Formula; Space group; measured; Theory; Result
monoclinic Y3Si2O6Cl5; C2/m; -; r²SCAN shifted to the HSE06 gap; "long-wavelength refractive index 1.72; electronic part of the relative permittivity (εel) 2.97; real refractive index (589 nm) 1.75; birefringence Δn at long wavelengths 0.044; birefringence (λ = 589 nm) 0.049; V-number 46"
C40 CrSi2; P6222; "electronic permittivity 30; CrSi2 (P6222): refractive index 0.946 (at 163.1 nm, polycrystalline film, synchrotron ellipsometry)"; r²SCAN shifted to the HSE06 gap; "long-wavelength refractive index 4.54; electronic part of the relative permittivity (εel) 20.6; real refractive index (589 nm) 5.85; birefringence Δn at long wavelengths 0.279; birefringence (λ = 589 nm) 1.545; lowest photon energy with direct absorption coefficient α_dir ≥ 1 μm⁻¹ 1.73 eV"
AgIrTe2; R-3m; -; r²SCAN+rVV10 shifted to the HSE06 gap; "long-wavelength refractive index 3.43; electronic part of the relative permittivity (εel) 11.8; real refractive index (589 nm) 3.97; birefringence Δn at long wavelengths 0.024; birefringence (λ = 589 nm) 0.342; lowest photon energy with direct absorption coefficient α_dir ≥ 1 μm⁻¹ 1.67 eV"
Ac2O2Te; I4/mmm; -; r²SCAN shifted to the HSE06 gap with spin–orbit coupling; "long-wavelength refractive index 2.37; electronic part of the relative permittivity (εel) 5.61; real refractive index (589 nm) 2.51; birefringence Δn at long wavelengths 0.110; birefringence (λ = 589 nm) 0.175; lowest photon energy with direct absorption coefficient α_dir ≥ 1 μm⁻¹ 2.77 eV"
CsK2Bi2Br9; P321; -; r²SCAN shifted to the HSE06 gap with spin–orbit coupling; "long-wavelength refractive index 2.12; electronic part of the relative permittivity (εel) 4.47; real refractive index (589 nm) 2.39; birefringence Δn at long wavelengths 0.026; birefringence (λ = 589 nm) 0.052; lowest photon energy with direct absorption coefficient α_dir ≥ 1 μm⁻¹ 2.35 eV"
cubic Na3SbS3; P213; -; r²SCAN shifted to the HSE06 gap; "long-wavelength refractive index 2.23; electronic part of the relative permittivity (εel) 4.97; real refractive index (589 nm) 2.39; V-number 9.4; lowest photon energy with direct absorption coefficient α_dir ≥ 1 μm⁻¹ 3.33 eV; theoretical excess of the optical onset over the energy gap 0.11 eV"
trigonal K3LiCr2O8; P-3m1; -; r²SCAN shifted to the HSE06 gap; "long-wavelength refractive index 1.90; electronic part of the relative permittivity (εel) 3.59; real refractive index (589 nm) 1.96; birefringence Δn at long wavelengths 0.037; birefringence (λ = 589 nm) 0.039; V-number 19"
trigonal Rb2Sn(PO4)2; P-3; -; r²SCAN shifted to the HSE06 gap; "long-wavelength refractive index 1.58; electronic part of the relative permittivity (εel) 2.49; real refractive index (589 nm) 1.59; birefringence Δn at long wavelengths 0.009; birefringence (λ = 589 nm) 0.010; V-number 67"
monoclinic LiBe2AsH2; P21/m; -; r²SCAN shifted to the HSE06 gap; "long-wavelength refractive index 2.26; electronic part of the relative permittivity (εel) 5.09; real refractive index (589 nm) 2.37; birefringence Δn at long wavelengths 0.190; birefringence (λ = 589 nm) 0.239; V-number 16"
monoclinic C14H12O6S3; C2/c; -; r²SCAN+rVV10 shifted to the HSE06 gap; "long-wavelength refractive index 1.90; electronic part of the relative permittivity (εel) 3.63; real refractive index (589 nm) 2.09; birefringence Δn at long wavelengths 0.594; birefringence (λ = 589 nm) 0.956; lowest photon energy with direct absorption coefficient α_dir ≥ 1 μm⁻¹ 2.47 eV"
rhombohedral Ni2FeTi3(PO4)6; R3; -; r²SCAN+U shifted to the HSE06 gap; "long-wavelength refractive index 1.95; electronic part of the relative permittivity (εel) 3.81; real refractive index (589 nm) 1.90; birefringence Δn at long wavelengths 0.166; birefringence (λ = 589 nm) 0.054; lowest photon energy with direct absorption coefficient α_dir ≥ 1 μm⁻¹ 0.97 eV"
Pa(SeO3)2F; C2/c; -; r²SCAN shifted to the HSE06 gap; "long-wavelength refractive index 1.89; electronic part of the relative permittivity (εel) 3.57; real refractive index (589 nm) 1.94; birefringence Δn at long wavelengths 0.093; birefringence (λ = 589 nm) 0.106; V-number 26"
triclinic Li4V5O10; P1; -; r²SCAN+U shifted to the HSE06 gap; "long-wavelength refractive index 2.21; electronic part of the relative permittivity (εel) 4.86; real refractive index (589 nm) 2.53; birefringence Δn at long wavelengths 0.317; birefringence (λ = 589 nm) 0.799; lowest photon energy with direct absorption coefficient α_dir ≥ 1 μm⁻¹ 2.23 eV"
Ba5SrS6; C2/m; -; r²SCAN+rVV10 shifted to the HSE06 gap; "long-wavelength refractive index 2.10; electronic part of the relative permittivity (εel) 4.40; real refractive index (589 nm) 2.19; birefringence Δn at long wavelengths 0.001; birefringence (λ = 589 nm) 0.001; V-number 15"
cubic K4BaPu3O12; Im-3m; -; r²SCAN shifted to the HSE06 gap; "long-wavelength refractive index 2.20; electronic part of the relative permittivity (εel) 4.83; real refractive index (589 nm) 2.76; lowest photon energy with direct absorption coefficient α_dir ≥ 1 μm⁻¹ 2.21 eV; theoretical excess of the optical onset over the energy gap 0.21 eV; lowest photon energy with direct absorption coefficient α_dir ≥ 10 μm⁻¹ 2.24 eV"
cubic Mg6GeO8; Fm-3m; -; r²SCAN shifted to the HSE06 gap; "long-wavelength refractive index 1.70; electronic part of the relative permittivity (εel) 2.88; real refractive index (589 nm) 1.71; V-number 65; lowest photon energy with direct absorption coefficient α_dir ≥ 1 μm⁻¹ 6.19 eV; theoretical excess of the optical onset over the energy gap 0.01 eV"
C26H32N2NiO2S4; P-1; -; r²SCAN+rVV10 shifted to the HSE06 gap; "long-wavelength refractive index 1.79; electronic part of the relative permittivity (εel) 3.19; real refractive index (589 nm) 1.83; birefringence Δn at long wavelengths 0.314; birefringence (λ = 589 nm) 0.359; V-number 22"
monoclinic K(H2SO4)(HSO4); P21/c; -; r²SCAN shifted to the HSE06 gap; "long-wavelength refractive index 1.51; electronic part of the relative permittivity (εel) 2.27; real refractive index (589 nm) 1.52; birefringence Δn at long wavelengths 0.050; birefringence (λ = 589 nm) 0.052; V-number 88"
triclinic RbLi2OsCl8; P-1; -; r²SCAN+rVV10 shifted to the HSE06 gap; "long-wavelength refractive index 2.11; electronic part of the relative permittivity (εel) 4.45; real refractive index (589 nm) 2.29; birefringence Δn at long wavelengths 0.099; birefringence (λ = 589 nm) 1.045; lowest photon energy with direct absorption coefficient α_dir ≥ 1 μm⁻¹ 1.65 eV"
rhombohedral UO2F2; R-3m; -; r²SCAN+rVV10 shifted to the HSE06 gap; "long-wavelength refractive index 1.68; electronic part of the relative permittivity (εel) 2.84; real refractive index (589 nm) 1.70; birefringence Δn at long wavelengths 0.303; birefringence (λ = 589 nm) 0.310; V-number 60"
C6H6CeNO8S; P-1; -; r²SCAN+rVV10 shifted to the HSE06 gap; "long-wavelength refractive index 1.72; electronic part of the relative permittivity (εel) 2.96; real refractive index (589 nm) 1.76; birefringence Δn at long wavelengths 0.294; birefringence (λ = 589 nm) 0.342; V-number 19"
AuRh(SO4)2; C2/m; -; r²SCAN shifted to the HSE06 gap; "long-wavelength refractive index 1.93; electronic part of the relative permittivity (εel) 3.73; real refractive index (589 nm) 2.05; birefringence Δn at long wavelengths 0.103; birefringence (λ = 589 nm) 0.181; lowest photon energy with direct absorption coefficient α_dir ≥ 1 μm⁻¹ 2.68 eV"
rhombohedral Co2O3; R-3; -; r²SCAN+U shifted to the HSE06 gap; "long-wavelength refractive index 2.56; electronic part of the relative permittivity (εel) 6.54; real refractive index (589 nm) 2.73; birefringence Δn at long wavelengths 0.022; birefringence (λ = 589 nm) 0.009; V-number 11"
cubic LiTl2ScF6; Fm-3m; -; r²SCAN shifted to the HSE06 gap; "long-wavelength refractive index 1.78; electronic part of the relative permittivity (εel) 3.19; real refractive index (589 nm) 1.82; V-number 35; lowest photon energy with direct absorption coefficient α_dir ≥ 1 μm⁻¹ 5.52 eV; theoretical excess of the optical onset over the energy gap 0.00 eV"